r2SCAN+rVV10 gives a neutral Pb atom on Ge's site in Cl-covered Ge(001)-2×1 (1.28 nm² cell) (remark: this method missed its lab check) an E(layer 6) − E(layer 9) of -0.01 eV.